First-principles data

2H-tungsten(IV) selenide, Pd_W defect
functional: HSE06
remark: a charge may not be stable
lower end of the stable charge-state range: -2 e

pristine Mo(110), reaction MoCl5 → MoCl4* + Cl* at a full inhibitor layer of methanesulfonic acid (bound by MeSO3H → CH3SO3* + ½ H2; 5.9 per nm²), surface cell area 1.54 nm², p = 10 Pa
functional: transition-state theory on rev-vdW-DF2//r²SCAN+rVV10
remark: not checked against measurements; each molecule is taken to wait as the bound ion; the adsorbed precursor is ionized, so this holds only at about one per cell; the inhibitors move aside, over an unknown barrier; the product can fall back, so it assumes a further step that takes 1 s; with estimated vibrations
log10(net TOF / s⁻¹) at 250 °C, without competing reactions: -21.3
log10(net TOF / s⁻¹) at 400 °C, without competing reactions: -19.7
log10(net TOF / s⁻¹) at 550 °C, without competing reactions: -18.7